DFT results

Formula  Symmetry  Functional  Formation energy [eV per atom]
ordered Mg₀.₄Hg₀.₄Zn₀.₂Se  R3m  hybrid DFT (HSE06)  -0.84
La₃ZrIr₂Rh₂  P4mm  DFT-PBEsol  -0.59